Relaxed structures from a DFT study of a free-standing (110) film of 8 cation layers cut from monoclinic (P21/c) Hf0.5Zr0.5O2; Hf and Zr in alternate planes, with 1 HCl taken up on each face per 38 Å² cell

They can include metastable forms, forms that only their symmetry keeps from distorting, and reference structures, such as a clean host or a free molecule. Many lattices were held, and may come from another functional. Learned potentials proposed many of the starting structures, and made any amorphous part.

A film (2 Cl, 2 H, 8 Hf, 32 O and 8 Zr atoms), relaxed in r2SCAN+rVV10:
52
Lattice="5.2694 0 0 -0.8172 7.2492 0 0 0 31" pbc="T T F"
Cl 3.677 4.452 6.999
H 2.132 5.817 8.277
O 0.537 1.98 8.995
O 3.298 2.022 8.997
O 2.076 6.455 9.005
Zr 4.603 3.692 9.145
Hf 4.575 0.425 9.494
O -0.588 5.838 9.534
O 1.122 4.093 10.241
Zr 1.985 2.25 10.549
Hf 1.058 6.03 10.832
O 3.715 3.529 10.953
O 3.312 0.461 11.127
O 0.686 0.557 11.102
O -0.266 5.513 12.522
O 2.352 5.572 12.502
O 1.947 2.69 12.639
Zr 4.592 0.041 12.808
Hf 3.682 3.862 12.96
O 4.574 2.043 13.273
O 1.109 0.325 13.955
Zr 1.128 5.731 14.275
Hf 1.071 2.315 14.444
O 2.931 6.894 14.607
O 2.474 4.01 14.744
O -0.162 4.075 14.67
O 2.362 1.838 16.104
O 4.994 1.78 16.169
O 1.108 6.221 16.277
Zr 3.759 3.56 16.413
Hf 3.695 0.142 16.588
O 3.746 5.563 16.908
O 0.295 3.852 17.566
Zr 1.143 2.014 17.902
Hf 0.233 5.831 18.061
O 2.922 3.168 18.245
O 5.097 0.344 18.317
O 2.481 0.266 18.358
O 4.146 5.296 19.745
O 1.511 5.378 19.744
O 1.117 2.365 19.901
Zr 2.964 7.086 20.016
Hf 2.813 3.624 20.303
O 3.702 1.789 20.618
O 0.231 0.067 21.278
Zr 0.255 5.432 21.407
Hf 0.163 2.187 21.71
O 4.252 3.899 21.839
O 1.505 3.779 21.897
O 2.045 6.582 21.901
H 2.312 7.02 22.717
Cl 0.202 1.457 24.001

A film (2 Cl, 2 H, 8 Hf, 32 O and 8 Zr atoms), relaxed in r2SCAN+rVV10:
52
Lattice="5.2694 0 0 -0.8172 7.2492 0 0 0 31" pbc="T T F"
Cl 3.651 4.448 6.994
H 2.14 5.806 8.271
O 0.534 1.976 8.982
O 3.296 2.016 8.986
O 2.075 6.448 8.996
Zr 4.601 3.687 9.132
Hf 4.572 0.419 9.484
O -0.589 5.834 9.519
O 1.118 4.087 10.23
Zr 1.98 2.243 10.536
Hf 1.054 6.025 10.821
O 3.711 3.526 10.938
O 3.308 0.456 11.118
O 0.682 0.552 11.091
O -0.27 5.509 12.51
O 2.35 5.569 12.493
O 1.942 2.685 12.625
Zr 4.586 0.035 12.802
Hf 3.677 3.857 12.941
O 4.57 2.039 13.259
O 1.109 0.321 13.938
Zr 1.127 5.73 14.266
Hf 1.064 2.308 14.431
O 2.929 6.891 14.606
O 2.467 3.997 14.727
O -0.169 4.072 14.655
O 2.339 1.831 16.11
O 4.978 1.772 16.14
O 1.096 6.22 16.263
Zr 3.756 3.548 16.375
Hf 3.681 0.136 16.6
O 3.72 5.542 16.896
O 0.294 3.835 17.531
Zr 1.113 1.998 17.896
Hf 0.206 5.825 18.04
O 2.96 3.112 18.229
O 5.088 0.356 18.28
O 2.443 0.246 18.377
O 1.473 5.254 19.668
O 4.126 5.322 19.713
O 1.126 2.461 19.935
Zr 2.861 7.029 20.087
Hf 2.915 3.624 20.204
O 3.7 1.785 20.607
O 0.191 0.065 21.277
Zr 0.303 5.534 21.374
Hf 0.16 2.106 21.678
O 4.362 3.88 21.79
O 1.975 6.537 21.782
O 1.67 3.735 22.007
H 2.191 3.805 22.817
Cl 0.49 1.651 24.006
